Q: What does RPBE//r2SCAN+rVV10 give for the reaction H* + H* → H2(g) (recombinative desorption) at two top atoms that face each other across a trough (Al-H and Sb-H) on AlSb (110) surface, otherwise clean (lateral cell area of 1.61 nm²) (remark: not checked against measurements)?
A: The reaction energy to the separated products is -0.52 eV, the reaction energy to the adsorbed products, before desorption is -0.46 eV and the desorption energy of the gaseous product is -0.06 eV.

Q: What does HSE06-D3//r2SCAN+rVV10 give for C<sub>2</sub>H<sub>6</sub> on fluorinated cubic bixbyite Y<sub>2</sub>O<sub>3</sub>(111) with F_br at 3.1 nm⁻² (intact molecule, surface coverage 0.52 nm^-2) (remark: not checked against measurements)?
A: The adsorption energy, defined as E(adsorbate/surface) − E(surface) − E(free adsorbate) is -0.53 eV.